[EAM (force field)] Ti3Mo5 in Cmmm, no. 65 (remark: without LO-TO splitting): top optical phonon = 304 cm⁻¹
[PET-OMat-S (machine-learned potential)] TiV15 in Pm-3m (remark: without LO-TO splitting): top optical phonon = 252 cm⁻¹
[DFT (PBEsol)] Ta4C3P in R-3m, no. 166 (remark: without LO-TO splitting): top optical phonon = 671 cm⁻¹
[PET-OMat-S (machine-learned potential)] ScNi2Zn in P4/mmm (remark: without LO-TO splitting): top optical phonon = 291 cm⁻¹
[PET-OMat-S (machine-learned potential)] Zr3Fe2Cu in Cmmm (remark: without LO-TO splitting): top optical phonon = 221 cm⁻¹
[DFT (PBEsol)] Sc4TiTe3 in Pm-3m, no. 221 (remark: without LO-TO splitting): top optical phonon = 235 cm⁻¹
[PET-MAD-S 1.6 (machine-learned potential)] ordered In0.25Ga0.5Al0.25Sb in P-42m, no. 111 (remark: without LO-TO splitting): top optical phonon = 302 cm⁻¹
[HSE06 hybrid DFT] SrCa3Au4 in P3m1 (remark: without LO-TO splitting): top optical phonon = 212 cm⁻¹
[DFT (PBEsol)] KIrTe2 in P-3m1 (remark: without LO-TO splitting): top optical phonon = 184 cm⁻¹
[MACE-MPA-0 (machine-learned potential)] SrMg2P2O8 in P-3, no. 147 (remark: without LO-TO splitting): top optical phonon = 1129 cm⁻¹
[HSE06 hybrid DFT] BaAg2AlSe4 in I-42m (remark: without LO-TO splitting): top optical phonon = 352 cm⁻¹
[SevenNet-l3i5 (machine-learned potential)] La4MoSbSe2 in P2/m, no. 10 (remark: without LO-TO splitting): top optical phonon = 292 cm⁻¹
[PET-OMat-S (machine-learned potential)] InScN2 in P-3m1 (remark: without LO-TO splitting): top optical phonon = 542 cm⁻¹
[DFT (PBEsol)] Ga4P3As in R3m (remark: without LO-TO splitting): top optical phonon = 374 cm⁻¹
[PET-OMat-S (machine-learned potential)] V2Nb3MoC4 in P3m1, no. 156 (remark: without LO-TO splitting): top optical phonon = 643 cm⁻¹
[DFT (PBEsol)] TaNi4Al3 in P4/mmm (remark: without LO-TO splitting): top optical phonon = 350 cm⁻¹